First-principles data

crystal  space group  system  functional  remark  result  observed
Ag4Mg3Zr  P4/mmm  -  MACE-MPA-0 (machine-learned potential)  -  arithmetic mean of the Voigt and Reuss shear moduli 27.00 GPa; isotropic Young's modulus in the Voigt–Reuss–Hill (VRH) scheme 71.05 GPa; elastic stiffness coefficient c11 114.6 GPa; elastic stiffness coefficient c12 25.71 GPa; elastic stiffness coefficient c13 55.77 GPa; elastic stiffness coefficient c33 75.99 GPa  -
HfSn2S5Se  Cm  -4.5% uniaxial strain along [001]  optB86b-vdW  -  calculated energy band gap 0.56 eV  -
CoNiZn2  P4/mmm  -  PET-OMat-S (machine-learned potential)  -  ΔE_f -0.11 eV/atom  -
ordered In0.2Ga0.8P0.8Sb0.2  R3m  -  r2SCAN+rVV10  -  near-Fermi-level density of states (DOS, window half-width ≈ 0.2 eV) 0.108 states/eV per atom  -
Pt6Te3Se  R3  -  MACE-MPA-0 (machine-learned potential)  -  ΔE_f -0.19 eV/atom  -
WAl  Fd-3m  -  PET-OMAD-S (machine-learned potential)  -  volume per atom 15.0 Å³/atom  -
Cl6MoNa  R-3  uniaxially strained by +3% along [0001]  DFT-r2SCAN  -  average Poisson strain -0.787 %  -
NbGe2  Fddd  -  PET-OMat-S (machine-learned potential)  -  ΔE_f -0.35 eV/atom  NbGe2 (hexagonal, P6222): formation enthalpy = -87.1 kJ/mol (298 K, derived from disproportionation temperature and thermodynamic data)
monoclinic GeAs  C2/m  -  r2SCAN+D3(BJ)  -  ΔE_f -0.05 eV/atom  -
Bi2PdPt2  R-3m  -  PET-OMat-S (machine-learned potential)  -  bulk modulus 108 GPa  -
Cu2S3Sn  Imm2  pressure: 6 GPa  DFT-PBEsol  -  near-Fermi-level density of states (DOS, window half-width ≈ 0.2 eV) 0.042 states/eV per atom  -
ordered Ba0.5Ca2.5SiO  Imm2  -  r2SCAN0  -  calculated energy band gap 1.15 eV  -
As4Bi3O16Sc  P2  -  DFT-PBEsol  -  mean high-frequency relative permittivity 5.205; direction-averaged n(0) 2.281  -
F4MgSr  I41/a  -  vdW-DF2  -  m_e* 0.53 mₑ  -
GaIn2P3  P3m1  -  PBEsol+D3(BJ)  -  volume per atom 23.1 Å³/atom  -
AlC3Ga2W6  Cm  -  optB86b-vdW  doubtful: it includes the strain energy of another functional's geometry  ΔE_f 0.04 eV/atom  -